Calculated properties

the gas-phase reaction ZrCl3(dmp) → ZrCl3 + dmp, dmp: 3-dimethylaminopropyl; a collision-limit estimate on r2SCAN-D4//PBE0-D3(BJ) (remark: not checked against measurements); log10 of an upper bound on the high-pressure rate constant in s⁻¹ (200 °C): -16.8; log10 of an upper bound on the high-pressure rate constant in s⁻¹ (300 °C): -10.3; log10 of an upper bound on the high-pressure rate constant in s⁻¹ (400 °C): -5.7
gas-phase reaction BCl2(Me-amd) → BCl2 + Me-amd, Me-amd: N,N'-dimethylacetamidinato; a collision-limit estimate on r2SCAN-D4//PBE0-D3(BJ) (remark: not checked against measurements); log10 of an upper bound on the high-pressure rate constant in s⁻¹ (200 °C): -33.1; log10 of an upper bound on the high-pressure rate constant in s⁻¹ (300 °C): -23.9; log10 of an upper bound on the high-pressure rate constant in s⁻¹ (400 °C): -17.4
gas-phase reaction Ag(OMe) → Ag + OMe; a collision-limit estimate on PBE0-D3(BJ) (remark: not checked against measurements); log10 of an upper bound on the high-pressure rate constant in s⁻¹ (200 °C): -0.9; log10 of an upper bound on the high-pressure rate constant in s⁻¹ (300 °C): 2.0; log10 of an upper bound on the high-pressure rate constant in s⁻¹ (400 °C): 4.0
gas-phase reaction Sn(SiMe3)4 → Sn(SiMe3)3 + SiMe3; a collision-limit estimate on ωB97M(2)//PBE0-D3(BJ) (remark: not checked against measurements); log10 of an upper bound on the high-pressure rate constant in s⁻¹ (200 °C): -10.9; log10 of an upper bound on the high-pressure rate constant in s⁻¹ (300 °C): -5.3; log10 of an upper bound on the high-pressure rate constant in s⁻¹ (400 °C): -1.4
the gas-phase reaction Si(NEt2)(OMe)3 → Si(OMe)3 + NEt2; a collision-limit estimate on ωB97M(2)//PBE0-D3(BJ) (remark: not checked against measurements); log10 of an upper bound on the high-pressure rate constant in s⁻¹ (200 °C): -27.0; log10 of an upper bound on the high-pressure rate constant in s⁻¹ (300 °C): -18.7; log10 of an upper bound on the high-pressure rate constant in s⁻¹ (400 °C): -12.9
gas-phase reaction NI → N + I; a collision-limit estimate on ωB97M-V//PBE0-D3(BJ) (remark: not checked against measurements); log10 of an upper bound on the high-pressure rate constant in s⁻¹ (200 °C): -1.9; log10 of an upper bound on the high-pressure rate constant in s⁻¹ (300 °C): 1.0; log10 of an upper bound on the high-pressure rate constant in s⁻¹ (400 °C): 3.0
gas-phase reaction Ca(OEt)2 → Ca(OEt) + OEt; a collision-limit estimate on PBE0-D3(BJ) (remark: not checked against measurements); log10 of an upper bound on the high-pressure rate constant in s⁻¹ (200 °C): -23.0; log10 of an upper bound on the high-pressure rate constant in s⁻¹ (300 °C): -15.7; log10 of an upper bound on the high-pressure rate constant in s⁻¹ (400 °C): -10.6
gas-phase reaction SnH2(py) → SnH2 + pyridine, py: pyridine; a collision-limit estimate on ωB97M-V//PBE0-D3(BJ) (remark: not checked against measurements); log10 of an upper bound on the high-pressure rate constant in s⁻¹ (200 °C): 6.7; log10 of an upper bound on the high-pressure rate constant in s⁻¹ (300 °C): 8.5; log10 of an upper bound on the high-pressure rate constant in s⁻¹ (400 °C): 9.7